{"compound": "TmMnAl9", "space_group": "P63/mmc", "method": "PBE", "lattice constant a [Å]": 7.333, "lattice constant c [Å]": 8.258}